Simulation summary

formula  symmetry  theory  first-step H2 uptake by mass [%]
La-Ru-Sn compound La3RuSn  #62  r²SCAN  0.63
La-Ru-In compound La3RuIn  #62  r²SCAN  0.32